DFT results

Ba2RhPt3Ge4 (P-4m2)
functional: r2SCAN meta-GGA
width of hyperbolic range: 0.00 eV
mean interband ε2 from 800 to 2500 nm: 33

Ho2Au (Pnma)
functional: r2SCAN meta-GGA
width of hyperbolic range: 0.00 eV
mean interband ε2 from 800 to 2500 nm: 27

IrCu2 (P-3m1)
functional: r2SCAN meta-GGA
width of hyperbolic range: 0.00 eV
mean interband ε2 from 800 to 2500 nm: 34

PtZn5 (C2/m)
functional: r2SCAN meta-GGA
width of hyperbolic range: 0.00 eV
mean interband ε2 from 800 to 2500 nm: 34

CaMg2Cu9 (P63/mmc)
functional: r2SCAN meta-GGA
width of hyperbolic range: 0.00 eV
mean interband ε2 from 800 to 2500 nm: 49

Ba3Pd3Zn (Cmcm)
functional: r2SCAN meta-GGA
width of hyperbolic range: 0.00 eV
mean interband ε2 from 800 to 2500 nm: 29

BaAg5In7 (Imm2)
functional: r2SCAN meta-GGA
width of hyperbolic range: 0.00 eV
mean interband ε2 from 800 to 2500 nm: 67

SrAu4Ga8Si (P4mm)
functional: r2SCAN meta-GGA
width of hyperbolic range: 0.00 eV
mean interband ε2 from 800 to 2500 nm: 44

Y6Ag5Sb (Immm)
functional: r2SCAN meta-GGA
width of hyperbolic range: 0.00 eV
mean interband ε2 from 800 to 2500 nm: 30

Y2Pt4AuGa3 (P-4m2)
functional: r2SCAN meta-GGA
width of hyperbolic range: 0.00 eV
mean interband ε2 from 800 to 2500 nm: 44

Pd6GeSb (P4/mmm)
functional: r2SCAN meta-GGA
width of hyperbolic range: 0.00 eV
mean interband ε2 from 800 to 2500 nm: 29

NiRhPt (Cmcm)
functional: r2SCAN meta-GGA
width of hyperbolic range: 0.00 eV
mean interband ε2 from 800 to 2500 nm: 62

PtCuAu6 (P4/mmm)
functional: r2SCAN meta-GGA
width of hyperbolic range: 0.00 eV
mean interband ε2 from 800 to 2500 nm: 27

YScNiCu (Amm2)
functional: r2SCAN meta-GGA
width of hyperbolic range: 0.00 eV
mean interband ε2 from 800 to 2500 nm: 39

Ca2MgPd3Sn4 (P-4m2)
functional: r2SCAN meta-GGA
width of hyperbolic range: 0.00 eV
mean interband ε2 from 800 to 2500 nm: 29

La2Pd4SnSi3 (P-4m2)
functional: r2SCAN meta-GGA
width of hyperbolic range: 0.00 eV
mean interband ε2 from 800 to 2500 nm: 28

LaTaRu2 (P4/mmm)
functional: r2SCAN meta-GGA
width of hyperbolic range: 0.00 eV
mean interband ε2 from 800 to 2500 nm: 38

Ti4Ta4Mo3 (C2/m)
functional: r2SCAN meta-GGA
width of hyperbolic range: 0.00 eV
mean interband ε2 from 800 to 2500 nm: 56

HfZr2Al (P4/mmm)
functional: r2SCAN meta-GGA
width of hyperbolic range: 0.00 eV
mean interband ε2 from 800 to 2500 nm: 35

Ca4AuInPb2 (R-3m)
functional: r2SCAN meta-GGA
width of hyperbolic range: 0.00 eV
mean interband ε2 from 800 to 2500 nm: 60

Ni3Zn2Si (Cmmm)
functional: r2SCAN meta-GGA
width of hyperbolic range: 0.00 eV
mean interband ε2 from 800 to 2500 nm: 18

AgAu3InGa (P21/m)
functional: r2SCAN meta-GGA
width of hyperbolic range: 0.00 eV
mean interband ε2 from 800 to 2500 nm: 55

Sr2ZnIn (P4/mmm)
functional: r2SCAN meta-GGA
width of hyperbolic range: 0.00 eV
mean interband ε2 from 800 to 2500 nm: 41

Sc4Ir3Ga (P4/mmm)
functional: r2SCAN meta-GGA
width of hyperbolic range: 0.00 eV
mean interband ε2 from 800 to 2500 nm: 46

Ba2Pt4InSb3 (P-4m2)
functional: r2SCAN meta-GGA
width of hyperbolic range: 0.00 eV
mean interband ε2 from 800 to 2500 nm: 27

Ti4C2BiAs (P-6m2)
functional: r2SCAN meta-GGA
width of hyperbolic range: 0.00 eV
mean interband ε2 from 800 to 2500 nm: 42

Zr4Pt (I4/mmm)
functional: r2SCAN meta-GGA
width of hyperbolic range: 0.00 eV
mean interband ε2 from 800 to 2500 nm: 52

Mg2Ag3Sn (P2/m)
functional: r2SCAN meta-GGA
width of hyperbolic range: 0.00 eV
mean interband ε2 from 800 to 2500 nm: 58

YHf2N3 (P-3m1)
functional: r2SCAN meta-GGA
width of hyperbolic range: 0.00 eV
mean interband ε2 from 800 to 2500 nm: 11

LaAg6Zn6 (Immm)
functional: r2SCAN meta-GGA
width of hyperbolic range: 0.00 eV
mean interband ε2 from 800 to 2500 nm: 53

La2Pt4GaGe3 (P-4m2)
functional: r2SCAN meta-GGA
width of hyperbolic range: 0.00 eV
mean interband ε2 from 800 to 2500 nm: 36

CaAu2GaAl (P4/nmm)
functional: r2SCAN meta-GGA
width of hyperbolic range: 0.00 eV
mean interband ε2 from 800 to 2500 nm: 51